Computed values

orthorhombic Sn3Si6C in #44, (010) surface plane, 3.9-Å-thick slab by optB88-vdW → computed smallest direct gap 0.158 eV
rhombohedral GeTe in #166, two-dimensional (2D) nanosheet, 1L by hybrid DFT (HSE06) → computed smallest direct gap 1.223 eV
orthorhombic TlI3 in #62, (010) surface plane, 15.5-Å-thick slab by SOGGA → computed smallest direct gap 1.688 eV
monoclinic ordered In0.625Ga0.375Te0.25Se0.75 in #8 by HSE12s+SOC → computed smallest direct gap 1.244 eV
tetragonal Y4ScAs5 in #87, (100) surface plane, 9.0-Å-thick slab by hybrid DFT (HSE06) → computed smallest direct gap 0.828 eV
monoclinic SrIn2I4 in #12 by DFT (r2SCAN) → computed smallest direct gap 2.788 eV
orthorhombic SrScCuSeTe2 in #63, (110) surface plane, 7.9-Å-thick slab by hybrid DFT (HSE06) → computed smallest direct gap 2.037 eV
monoclinic AgZnInSe3 in #8, (010) surface plane, 4.1-Å-thick slab by r²SCAN+D3(BJ)-ATM → computed smallest direct gap 1.901 eV